First-principles data

With rev-vdW-DF2, we obtain for Mo(N(CH3)2)4 adsorbed on Mo(111) (remark: this method missed its lab check on binding energies) a harmonic free energy of adsorption at 10 Pa (200 °C) of -1.85 eV, a harmonic free energy of adsorption at 10 Pa (300 °C) of -1.49 eV and a harmonic free energy of adsorption at 10 Pa (400 °C) of -1.14 eV.